DFT results

At the hybrid DFT (HSE06) level, the (110) surface of Rh2NiGe (space group Fm-3m) (6.2 Å film) shows a computed band gap of 0.00 eV.
At the DFT (PBEsol) level, CdPb4S3Te2 (space group C2/m) shows a computed band gap of 0.50 eV.